First-principles data

[PBEsol] Cs5AuO2Se (space group No. 123): volume = 36.3 Å3/atom
[MACE-MPA-0 (machine-learned potential)] Ni2AuSn2 (space group No. 156), under an applied pressure of 12 GPa: volume = 16.1 Å3/atom
[revTPSS] RuRh3Ga4 (space group No. 123): electronic DOS in a window of about ±0.2 eV centered on the Fermi energy = 0.262 states/eV per atom
[r²SCAN+D3(BJ)] InGaSTe (space group P-3m1), -1.5% biaxial strain in the (0001) plane: lattice parameter a = 3.892 Å, unit cell dimension c = 16.80 Å, crystallographic density Dx = 5.190 g/cc, mean nearest-neighbour distance = 2.557 Å, shortest bond length from In to its first coordination sphere = 2.606 Å, largest In–ligand distance in the first coordination shell = 2.760 Å
[PBEsol] PdAl2 (space group P-62m): volume = 15.0 Å3/atom
[PBEsol] MgCo2Al3 (space group No. 123): K0 = 110 GPa
[PBEsol] InGa5Sb3As3 (space group No. 156) (remark: without LO-TO splitting): highest phonon wavenumber at q = 0 (without LO–TO splitting) = 249 1/cm
[r²SCAN] BeAu2SiTe4 (space group No. 82), cell parameters taken from BeAg2SiTe4: calculated VBM–CBM gap = 0.43 eV